Computed values

Within PET-MAD-S 1.6+D3(BJ) (machine-learned potential), In4PAs2Sb in P3m1 (P3m1 order with 10% unlike pairs) is found to have an E − E(P3m1 order, 20% unlike pairs) of -0.735 meV/atom.
Zn$_{4}$S$_{2}$SeTe in P3m1 (P3m1-ordered, unlike-pair fraction 10%) was studied in GGA-PBEsol, where its E − E(P3m1 order, 20% unlike pairs) equals -1.263 meV/atom.
Within LDA, Ge$_{2}$BiAsTe$_{5}$ in P3m1 (P3m1-ordered, unlike-pair fraction 40%) (remark: doubtful: it includes the strain energy of another functional's geometry) is found to have an E − E(P3m1 order, 20% unlike pairs) of 5.641 meV/atom.
Zr2SeTe3 in P-3m1 (P-3m1 order with 20% unlike pairs) was studied in PET-OMat-S (machine-learned potential) (remark: doubtful: it includes the strain energy of another functional's geometry), where its E − E(P3m1 order, 20% unlike pairs) equals 0.459 meV/atom.
MgHgZn2S4 in P3m1 (P3m1 order with 30% unlike pairs) was studied in WC (remark: doubtful: it includes the strain energy of another functional's geometry), where its E − E(P3m1 order, 20% unlike pairs) equals 0.955 meV/atom.
Cd2HgZnS4 in P3m1 (P3m1 order with 40% unlike pairs) was studied in Stillinger-Weber (force field), where its E − E(P3m1 order, 20% unlike pairs) equals 1.173 meV/atom.
Mg$_{2}$CdZnTe$_{4}$ in P3m1 (P3m1-ordered, unlike-pair fraction 10%) was studied in r²SCAN (remark: doubtful: it includes the strain energy of another functional's geometry), where its E − E(P3m1 order, 20% unlike pairs) equals -0.995 meV/atom.
Within GGA-PBE, In$_{2}$GaAlP$_{4}$ in P3m1 (P3m1-ordered, unlike-pair fraction 30%) is found to have an E − E(P3m1 order, 20% unlike pairs) of -0.553 meV/atom.
Within SevenNet-l3i5 (machine-learned potential), Cd4SSeTe2 in #156 (ordered P3m1 structure with 40% unlike-atom pairs) is found to have an E − E(P3m1 order, 20% unlike pairs) of 1.418 meV/atom.
Ge$_{2}$BiGaTe$_{5}$ in P3m1 (P3m1-ordered, unlike-pair fraction 40%) was studied in LDA (remark: doubtful: it includes the strain energy of another functional's geometry), where its E − E(P3m1 order, 20% unlike pairs) equals 5.813 meV/atom.
Cd$_{2}$HgZnTe$_{4}$ in P3m1 (P3m1-ordered, unlike-pair fraction 40%) was studied in Stillinger-Weber (force field), where its E − E(P3m1 order, 20% unlike pairs) equals 0.023 meV/atom.
Hg$_{4}$S$_{2}$SeTe in P3m1 (P3m1-ordered, unlike-pair fraction 10%) was studied in PW91 (remark: doubtful: it includes the strain energy of another functional's geometry), where its E − E(P3m1 order, 20% unlike pairs) equals 0.121 meV/atom.
Within LDA, SnGe$_{5}$Si$_{2}$ in P3m1 (P3m1-ordered, unlike-pair fraction 30%) (remark: doubtful: it includes the strain energy of another functional's geometry) is found to have an E − E(P3m1 order, 20% unlike pairs) of 0.438 meV/atom.
Si2SbAsTe5 in P3m1 (P3m1 order with 10% unlike pairs) was studied in LDA (remark: doubtful: it includes the strain energy of another functional's geometry), where its E − E(P3m1 order, 20% unlike pairs) equals 5.124 meV/atom.
Mg$_{2}$CdZnO$_{4}$ in P3m1 (P3m1-ordered, unlike-pair fraction 10%) was studied in SevenNet-0 (machine-learned potential), where its E − E(P3m1 order, 20% unlike pairs) equals 6.450 meV/atom.
Within PET-OMAD-S (machine-learned potential), In$_{2}$GaAlN$_{4}$ in P3m1 (P3m1-ordered, unlike-pair fraction 30%) is found to have an E − E(P3m1 order, 20% unlike pairs) of -1.612 meV/atom.
Within GGA-PBEsol, CdHgZn$_{2}$S$_{4}$ in P3m1 (P3m1-ordered, unlike-pair fraction 10%) is found to have an E − E(P3m1 order, 20% unlike pairs) of -0.057 meV/atom.
Ge$_{2}$SbAlTe$_{5}$ in P3m1 (P3m1-ordered, unlike-pair fraction 30%) was studied in r²SCAN (remark: doubtful: it includes the strain energy of another functional's geometry), where its E − E(P3m1 order, 20% unlike pairs) equals 2.791 meV/atom.
SnSSe in P3m1 (P3m1-ordered, unlike-pair fraction 10%) was studied in PET-OMat-S+D3(BJ) (machine-learned potential), where its E − E(P3m1 order, 20% unlike pairs) equals -1.333 meV/atom.
Within GGA-PBE, MgZn$_{4}$O$_{5}$ in P6$_{3}$mc (remark: doubtful: it includes the strain energy of another functional's geometry) is found to have an E − E(P3m1 order, 20% unlike pairs) of 0.365 meV/atom.
Within LDA, Cd$_{2}$Hg$_{3}$ZnTe$_{6}$ in P3m1 (P3m1-ordered, unlike-pair fraction 30%) (remark: doubtful: it includes the strain energy of another functional's geometry) is found to have an E − E(P3m1 order, 20% unlike pairs) of 0.547 meV/atom.
Cd$_{2}$HgZn$_{3}$Te$_{6}$ in P3m1 (P3m1-ordered, unlike-pair fraction 40%) was studied in GGA-PBEsol, where its E − E(P3m1 order, 20% unlike pairs) equals 0.565 meV/atom.
Within SevenNet-l3i5 (machine-learned potential), Y$_{2}$LuScO$_{6}$ in P3m1 (P3m1-ordered, unlike-pair fraction 10%) is found to have an E − E(P3m1 order, 20% unlike pairs) of -1.343 meV/atom.
Within r²SCAN, ScGaAl$_{2}$N$_{4}$ in P3m1 (P3m1-ordered, unlike-pair fraction 40%) (remark: doubtful: it includes the strain energy of another functional's geometry) is found to have an E − E(P3m1 order, 20% unlike pairs) of 2.845 meV/atom.